First-principles data

C₁₆H₁₃BrO [P-1]; r2SCAN+rVV10; convex hull distance ΔE_hull 188 meV atom⁻¹; E_coh 5.15 eV atom⁻¹; density ρ 1.62 g cm⁻³